Formula, Symmetry, Case, Functional, Remark, Result
Mg6SeS5, "C2/m, No. 12", (131) face, r2SCAN, -, E_surf 0.5 J/m2
As3Te2, R-3m, -, vdW-DF3-opt2, -, atomic volume 25 Å³/atom
Ta2V4O9, P-3c1, temperature: 300, r2SCAN, without scattering by spins, largest principal value of the r2SCAN BTE lattice thermal conductivity tensor at 300 K 13.45 W m⁻¹ K⁻¹; direction-averaged phonon thermal conductivity of the isotopically pure crystal at 300 K from the Boltzmann transport equation with r2SCAN 12.34 W m⁻¹ K⁻¹; κ_lat along the a axis at 300 K from the phonon Boltzmann equation in r2SCAN 11.71 W m⁻¹ K⁻¹; BTE-calculated b-direction phonon thermal conductivity κph at 300 K in r2SCAN 11.71 W m⁻¹ K⁻¹; κL along c at 300 K (r2SCAN-BTE) 13.45 W m⁻¹ K⁻¹
AlSi8As, "Pmn2_1, No. 31", -, r²SCAN+rVV10, -, enthalpy of formation -0.1 eV atom⁻¹
CdGaAsS, "Pmn2_1, No. 31", -, r²SCAN+rVV10, -, enthalpy of formation -0.6 eV atom⁻¹
Sr2MgTeO6, "I4/m, No. 87", -, r2SCAN, -, ρ_calc 5.65 g/cm3; formation energy with respect to competing phases -64 meV/atom; cohesive energy Ec 5.01 eV atom⁻¹
ZnBe4O5 (zinc beryllium oxide), "P2_1, No. 4", -, r2SCAN, -, calculated band gap 5.6 eV
CdO2 (cadmium oxide), "Cmce, No. 64", -, r2SCAN, -, magnetic moment per atom 0.0 μB per atom